Calculated properties

- dissociation of adsorbed cyclo[CH2CH2CH2CH2CH2CH] into cyclo[CH2CH2CH2CH2CHCH]* and H* on N/Ti-terminated TiN(100): rev-vdW-DF2 (remark: not checked against measurements) ΔrE for separately adsorbed species 0.63 eV
- O-site vacancy at the (010)-plane 180° domain wall in Pca2₁ orthorhombic HfO2, with the tetragonal pattern kept and the polar layers in register, at -1% biaxial strain across the polar axis, charge +2, defect at (0.25, 0.75, 0.25) of the non-polar parent's cell, 3-fold O site, one defect per 53 Å² of wall: HSE06 on r2SCAN+rVV10 geometries (remark: not checked against measurements; the wall slides freely from some places; the wall is held partway through a step, so it depends on the defects' spacing; uncorrected for its images' field, which can attract the wall) binding energy of the defect to the domain wall, positive for attraction 0.578 eV
- BPSG oxide with atomic ratios B/Si = 3/14 and P/Si = 2/14 (simulation cell Si28B6P4O75), reaction B-O + NH3 → B-NH2 + H-O of one molecule with one B-O bond, mean over 3 typical bonds: r2SCAN on r2SCAN+rVV10 geometries (remark: barely checked against measurements; the glass is a bond-switching model; probably about 0.2 eV too low, to judge by coupled cluster on molecules; at some sites it includes the molecule's move from another atom, where it may react more easily) energy barrier relative to the most stable pre-reaction complex at the bond 1.72 eV
- H atom transfer from adsorbed RuH(PF3) to the Al-terminated RuAl(100) surface, leaving Ru(PF3)*: harmonic transition-state theory on r2SCAN+rVV10//rev-vdW-DF2 (remark: the same calculation in rev-vdW-DF2 missed its lab check on barriers) decadic logarithm of the forward rate coefficient in s⁻¹ at 200 °C 3.9, decadic logarithm of the forward rate coefficient in s⁻¹ at 300 °C 5.4, decadic logarithm of the forward rate coefficient in s⁻¹ at 400 °C 6.5, log10 of the backward rate constant in site⁻¹ s⁻¹ at 300 °C and unit coverages 12.1
- dissociative attachment process e + WCl6 → Cl⁻ + WCl5 in the gas phase: PBE0-D3(BJ)//ωB97X-D3(BJ) (remark: not checked against measurements) thermochemical threshold Eth(0 K) -1.34 eV
- clean NiSi(010) slab (Miller indices referred to the Pnma cell with b shortest), O atom (bonded to 2 Si of the surface; one of 2 alike) of reacted O2 (split into 2 × O (on Si)), coverage 0.89 per nm²: RPBE ΔSCF on r2SCAN+rVV10 geometries (remark: its lab check passed, but had no case like this; the thin slab distorts; the surface is metastable, as it has a lower form; other products may be lower) binding energy of the O 1s photoemission line (zero at the Fermi level, calibrated using one measured line) 530.39 eV
- amorphous InGaZnO4 (cooled at 3 K/ps), Zn atom (bonded to 4 O at 1.89 to 2.10 Å), defect-free, quenched sample 3: LAK on r2SCAN geometries (remark: such values missed their lab check; a learned potential made the glass) ⁶⁷Zn quadrupole coupling C_Q (eQV_zz/h) 25.6 MHz
- TiAl [P4/mmm], slip by 1/6[11-2] on (111): r²SCAN (remark: not checked against measurements) maximum restoring stress, relaxation along the plane normal only 5.29 GPa
- gas-phase ion-pair formation e⁻ + InCl2(Me-amd) → InCl2⁻ + Me-amd⁺ (rearranged) + e⁻, Me-amd: N,N'-dimethylacetamidinato: B2GP-PLYP-D3(BJ)//ωB97X-D3(BJ) (remark: not checked against measurements) thermochemical threshold Eth(0 K) 8.42 eV
- gas-phase dissociative electron attachment e⁻ + Pd(allyl)(OH) → Pd(OH)⁻ + allyl: PBE0-D3(BJ)//ωB97X-D3(BJ) (remark: not checked against measurements) thermochemical threshold Eth(0 K) 1.44 eV
- gas-phase dissociation GeCl3(acac)⁻ → GeCl2(acac) + Cl⁻, acac: acetylacetonato: ωB97M-V//ωB97X-D3(BJ) (remark: not checked against measurements) 0 K dissociation energy 1.27 eV
- 2×1-reconstructed Si(001), otherwise H-terminated, reaction Ge2H6(g) → Ge2H5* + H* (dissociative adsorption) at the two atoms of one dimer (bare Ge and bare Ge), 2.36 nm² cell: ωB97M-V//r2SCAN+rVV10 (remark: r2SCAN+rVV10 missed its lab check on barriers) activation barrier relative to the adsorbed state 0.73 eV, TS energy vs. separated reactants 0.10 eV, Ea,rev 2.39 eV, overall barrier height, largest energy difference between any state and a later, higher one 0.73 eV
- the reaction CH3C(CH2)N* → CH3C(CH)N* + H* on Al-terminated Al3Ta(110): r2SCAN+rVV10//rev-vdW-DF2 (remark: the same calculation in rev-vdW-DF2 missed its lab check) Ea from the adsorbed reactant 1.47 eV
- gaseous triisopropylaluminium (Al(iPr)3), C atom (bonded to H, 2 C and Al; one of 3 alike), isolated molecule: RPBE ΔSCF on r2SCAN+rVV10 geometries (remark: its lab check passed, but lacked some of these elements) carbon 1s ionisation energy referred to the vacuum level and calibrated against one measured line 289.29 eV, C 1s binding energy shift relative to C bonded to 4 H in gas-phase CH4 -1.55 eV
- gas-phase reaction RuCpH(CO)2 → RuCp(CO)2 + H: a collision-limit estimate on ωB97M-V//PBE0-D3(BJ) (remark: not checked against measurements) log10 of the upper limit to the high-pressure-limit rate constant (s⁻¹) at 200 °C -17.7, log10 of the upper limit to the high-pressure-limit rate constant (s⁻¹) at 300 °C -11.7, log10 of the upper limit to the high-pressure-limit rate constant (s⁻¹) at 400 °C -7.5
- gaseous [TaCl5]2, name: tantalum pentachloride dimer: binary-encounter-Bethe (BEB) theory on Hartree-Fock orbitals with an ωB97M-V threshold (remark: not checked against measurements; Hartree-Fock's electronic state may differ from DFT's) Maxwellian electron-impact ionization rate coefficient at Te = 2 eV 4.4e-16 m³/s, Maxwellian electron-impact ionization rate coefficient at Te = 3 eV 4.8e-15 m³/s, Maxwellian electron-impact ionization rate coefficient at Te = 5 eV 3.9e-14 m³/s, Maxwellian electron-impact ionization rate coefficient at Te = 10 eV 2.3e-13 m³/s